First-principles data

rhombohedral InSe(0001) with a rhombohedral PdCoO2(01-15) overlayer | r2SCAN+rVV10 with HSE06 band edges (remark: this method failed a lab check: a barrier's change between two metals on one substrate) | Ec − EF at the interface -0.07 eV | EF − Ev at the interface 1.19 eV
monoclinic Y2SiO5(11-1) with a face-centered cubic Pt(111) overlayer | r2SCAN+rVV10 with HSE06 band edges (remark: this method failed a lab check: a barrier's change between two metals on one substrate) | Ec − EF at the interface 3.73 eV | EF − Ev at the interface 2.83 eV